Calculated properties

LDA predicts that GeGa4Te7 (P-3m1, no. 164) has a mean density of states in a window of roughly ±0.4 eV centred on EF of 0.430 states/eV per atom.

PBE predicts that simple cubic Sn (remark: doubtful) has a mean density of states in a window of roughly ±0.4 eV centred on EF of 0.577 states/eV per atom.

PBEsol predicts that Zr5Hf2N7 (R-3m, no. 166) has a mean density of states in a window of roughly ±0.4 eV centred on EF of 0.328 states/eV per atom.

PBEsol gives Ru3FeLa4Si4 (I-42m, no. 121) a mean density of states in a window of roughly ±0.4 eV centred on EF of 0.705 states/eV per atom, a VRH shear modulus G of 41.63 GPa, a VRH Young's modulus of 105.6 GPa, an elastic constant C11 of 231.6 GPa, an elastic constant C12 of 32.73 GPa and an elastic constant C13 of 38.12 GPa.